Computed values

When CdSbAs (space group I212121) (temperature: 900, bands: hse06, carriers: holes, doping: 19) is calculated with r2SCAN's bands fitted to HSE06's (with spin-orbit coupling), the band gap used in the calculation (HSE06 with spin-orbit coupling) is 0.45 eV.
We ran r2SCAN meta-GGA on Sc2Mo3O12 (space group Pbcn) and found that its magnetic moment is 0.00 Bohr magnetons per atom.
When the (102) surface of TaOsSb3 (space group P-4c2) is calculated with r2SCAN meta-GGA (remark: may be polar), the γ_surf is 0.63 J/m².
When Ca3ReN3 (space group Cmcm) is calculated with r2SCAN, from the Fermi surface, the mean plasma frequency is 1.60 eV.
We ran r2SCAN+U, with HSE06's ε∞ on Li2MnF4 (space group P4122) and found that its static k value is 6.8.
We ran anisotropic Eliashberg theory in r2SCAN on Y4As3 (space group R-3m) and found that its r2SCAN superconducting critical temperature from the anisotropic Eliashberg equations is 0.0 K.
When CuCdBe2AlTe5 (space group P1) is calculated with HSE06 hybrid DFT, the calculated E_g is 2.47 eV.
When a (10-10) slab of Si4C4O (space group P-3m1) is calculated with r2SCAN meta-GGA, the IP is 4.71 eV.
When Lu3GaSe2 (space group I4/mmm) is calculated with r2SCAN meta-GGA, the electrical resistivity of a square nanowire 8 nm wide at 300 K (r2SCAN) is 49.9 micro-ohm cm.
When CaP (space group P-62m) is calculated with r2SCAN meta-GGA, the enthalpy of formation is -1.28 eV/atom.
We ran HSE06 hybrid DFT on ZnAlON (space group P3m1) (temperature: 300, grain: 20) and found that its κ_ph at 300 K along the most thermally conductive direction, from the BTE at the HSE06 level is 67.59 W/m·K, its mean phonon thermal conductivity κ_ph at 300 K for isotopically pure material (Boltzmann transport, HSE06) is 67.10 W/m·K, its fraction of the scattering of heat-carrying phonons arising from four-phonon (4ph) processes in an HSE06 Boltzmann transport calculation at 300 K is 5.4 %, its mean free path above which phonons carry half of the heat at 300 K (Boltzmann transport, HSE06) is 192.6 nm, its a-axis lattice thermal conductivity at 300 K (BTE, HSE06) is 67.59 W/m·K and its b-axis lattice thermal conductivity at 300 K (HSE06, phonon BTE) is 67.59 W/m·K.
When Er2O2S (space group P-3m1) is calculated with r2SCAN meta-GGA, the Fröhlich coupling constant for electrons is 1.67, the large electron polaron binding energy is 99.3 meV, the m_p* (large electron polaron) is 0.896 m0, the Fröhlich α_h is 2.33, the large hole polaron binding energy is 140.7 meV and the average LO phonon energy is 58 meV.
When TlBiO2 (space group Pbcm) is calculated with r2SCAN meta-GGA, the magnetic moment is 0.00 Bohr magnetons per atom.
We ran r2SCAN+rVV10 on a (11-20) slab of ScRhO3 (space group R3c) and found that its IP is 5.29 eV.
When Sr3WO6 (space group P21/c) (temperature: 300) is calculated with Boltzmann equation in r2SCAN+U, the orientation-averaged phonon thermal conductivity at T = 300 K from r²SCAN+U Boltzmann transport calculations is 1.80 W/m·K, the lattice thermal conductivity along the least conductive direction at 300 K (BTE, r2SCAN+U) is 1.69 W/m·K, the κ_L,max/κ_L,min at 300 K from the r²SCAN+U phonon BTE is 1.15, the mode-averaged phonon linewidth normalized by frequency at 300 K in r2SCAN with a Hubbard U correction is 4.6 % and the proportion of κ_lat carried by intermode tunnelling at 300 K calculated with r2SCAN+U is 25 %.
We ran r2SCAN meta-GGA on Ba16InGa7Nb8O48 (space group Fm-3m) and found that its B_0 is 167 GPa.